First-principles data

DFT (r2SCAN) gives O on C's site next to interstitial F in 4H-SiC in P63mc (4H polytype, charge 0, Cs symmetry) (remark: may depend on the cell's size and k-points) a mean O–Si distance (defect O to 2 Si neighbours) of 1.629 Å, a smallest bond length r(F–Si) at the defect centre of 1.671 Å and a net spin magnetic moment of 1 μ_B.